{"formula": "amorphous InGaZnO4 of low density (5.53 g/cm³)", "case": "O atom (bonded to 2 Ga and 1 Zn at 1.83 to 1.97 Å), defect-free, quenched sample 4", "xc": "LAK on r2SCAN geometries", "remark": "such values missed their lab check; a learned potential made the glass", "¹⁷O NMR quadrupolar coupling parameter C_Q [MHz]": -4.70}
{"formula": "non-crystalline SiO2 with 4.1 surface OH groups per square nanometer", "case": "reaction O-[C2H6ClSi]* + HfCl4 → O-HfCl3* + [C2H6ClSi]Cl at a full inhibitor layer of dichlorodimethylsilane (bound by SiMe2Cl2 + H* → SiC2H6Cl* + HCl; 2.8 per nm²), surface cell area 1.45 nm², p = 10 Pa", "xc": "transition-state theory on rev-vdW-DF2//r2SCAN+rVV10", "remark": "not checked against measurements; one patch of a glass that a learned potential made; the slab has a lower form; with estimated vibrations", "log10(k/s⁻¹) from the adsorbed state at 250 °C": -5.6}